Computed values

According to EAM (force field), Fe2CoPt3Ni2 (Pmm2) (remark: without LO-TO splitting) has a highest phonon wavenumber at q = 0 (without LO–TO splitting) of 263 1/cm.

At the PET-OMat-S (machine-learned potential) level, InAlPSb (P3m1, No. 156) (remark: without LO-TO splitting) shows a highest phonon wavenumber at q = 0 (without LO–TO splitting) of 422 1/cm.

According to GFN1-xTB (tight binding), HfTi3S8 (P-4m2, No. 115) (remark: without LO-TO splitting) has a highest phonon wavenumber at q = 0 (without LO–TO splitting) of 359 1/cm.

At the PBEsol level, HgZnTe2 (R3m) (+3% biaxial strain in the (0001) plane, other dimensions held) (remark: without LO-TO splitting) shows a highest phonon wavenumber at q = 0 (without LO–TO splitting) of 163 1/cm.